DFT results

formula	symmetry	method	remark	E_mix (ref. In3GaP3As and Al3GaP3As, both Cm) [meV/atom]
Ga2In3Al3P6As2	#1	r²SCAN+rVV10	doubtful: it includes the strain energy of another functional's geometry	2.937